| formula | space group | method | formation energy [eV/atom] |
|---|---|---|---|
| ScCuIn2 | Cmcm, No. 63 | r2SCAN+rVV10 | -0.34 |